Simulation summary

BaSrHf2Pt4Bi4 [R3m] | DFT (PBE) (remark: doubtful: it includes the strain energy of another functional's geometry) | excess enthalpy over a mechanical mixture of R3m SrHfPt₂Bi₂ and R3m BaHfPt₂Bi₂ 0.087 meV/atom